Task: estimate the DFT (r2SCAN) result for zirconium rhodium germanide (ZrRhGe) (P-62m).
Answer: unscreened plasma energy of free electrons 2.70 eV, least unscreened plasma energy over polarisations 2.30 eV, lowest plasmon 18.59 eV, sunlight absorbed by an opaque piece 48 %, daylight through a 10 nm film 21 % and width of hyperbolic range 0.00 eV